First-principles data

Crystal  Space group  Theory  Remark  Result
CaO₂H₂-II  -  r²SCAN  -  stiffness matrix element C44 37.4 GPa; stiffness matrix element C55 37.9 GPa; stiffness matrix element C66 37.8 GPa; stiffness matrix element C15 27.9 GPa; stiffness matrix element C25 -1.6 GPa; stiffness matrix element C35 0.1 GPa
Co2SiO4  Fd-3m  r2SCAN+U  -  stiffness matrix element C11 327 GPa; stiffness matrix element C12 154 GPa; stiffness matrix element C44 92.1 GPa
Hf-Zr-Mo compound Hf₂ZrMo  P4/mmm  r²SCAN  -  stiffness matrix element C11 195 GPa; stiffness matrix element C12 83.6 GPa; stiffness matrix element C13 90.0 GPa; stiffness matrix element C33 141 GPa; stiffness matrix element C44 24.4 GPa; stiffness matrix element C66 42.4 GPa
Sr-Cu-Al compound SrCu₆Al  Immm  r²SCAN  -  stiffness matrix element C11 180 GPa; stiffness matrix element C12 46.2 GPa; stiffness matrix element C13 70.4 GPa; stiffness matrix element C22 62.3 GPa; stiffness matrix element C23 75.6 GPa; stiffness matrix element C33 134 GPa
niobium molybdenum boride (Nb₂MoB₂)  P4/mbm  r²SCAN  -  stiffness matrix element C11 561 GPa; stiffness matrix element C12 117 GPa; stiffness matrix element C13 152 GPa; stiffness matrix element C33 499 GPa; stiffness matrix element C44 206 GPa; stiffness matrix element C66 175 GPa
Ba-Zn-Al compound Ba₄Zn₃Al  Pmm2  r²SCAN  -  stiffness matrix element C44 11.4 GPa; stiffness matrix element C55 6.6 GPa; stiffness matrix element C66 7.9 GPa
Ag₃CoC₆N₆  P3̄1m  r²SCAN  -  stiffness matrix element C11 24.8 GPa; stiffness matrix element C12 11.4 GPa; stiffness matrix element C13 43.3 GPa; stiffness matrix element C33 133 GPa; stiffness matrix element C44 23.1 GPa; stiffness matrix element C15 -9.9 GPa
strontium antimonide (Sr₃Sb₄)  Fdd2  r2SCAN+rVV10  -  stiffness matrix element C11 60.2 GPa; stiffness matrix element C12 23.0 GPa; stiffness matrix element C13 18.3 GPa; stiffness matrix element C22 68.1 GPa; stiffness matrix element C23 18.3 GPa; stiffness matrix element C33 61.5 GPa
LaCdB5O10  P21/c  r²SCAN  -  stiffness matrix element C44 84.2 GPa; stiffness matrix element C55 71.4 GPa; stiffness matrix element C66 77.9 GPa; stiffness matrix element C15 39.3 GPa; stiffness matrix element C25 6.3 GPa; stiffness matrix element C35 5.5 GPa
C₂₁H₂₈Cl₆O₃  P1  r2SCAN+rVV10  -  stiffness matrix element C45 -0.4 GPa; stiffness matrix element C46 0.9 GPa; stiffness matrix element C56 2.9 GPa
Ca-Pt-Ag compound Ca₃PtAg₂  Cmmm  r²SCAN  -  stiffness matrix element C44 25.0 GPa; stiffness matrix element C55 25.3 GPa; stiffness matrix element C66 17.0 GPa
La3Au2Sn2  C2/m  r²SCAN  -  stiffness matrix element C44 37.6 GPa; stiffness matrix element C55 25.4 GPa; stiffness matrix element C66 23.5 GPa; stiffness matrix element C15 1.6 GPa; stiffness matrix element C25 6.7 GPa; stiffness matrix element C35 14.2 GPa
Cu4Zn3  I4/mmm  r²SCAN  elastically unstable  stiffness matrix element C11 134 GPa; stiffness matrix element C12 139 GPa; stiffness matrix element C13 128 GPa; stiffness matrix element C33 145 GPa; stiffness matrix element C44 90.5 GPa; stiffness matrix element C66 103 GPa
C₁₄H₁₆N₂S₄  C2/c  r2SCAN+rVV10  -  stiffness matrix element C46 1.9 GPa
strontium gold phosphide (Sr₂AuP)  P2₁/m  r2SCAN+rVV10  -  stiffness matrix element C46 -5.7 GPa
Nb-Al compound Nb₄Al  Fmmm  r²SCAN  -  stiffness matrix element C11 242 GPa; stiffness matrix element C12 146 GPa; stiffness matrix element C13 114 GPa; stiffness matrix element C22 256 GPa; stiffness matrix element C23 106 GPa; stiffness matrix element C33 259 GPa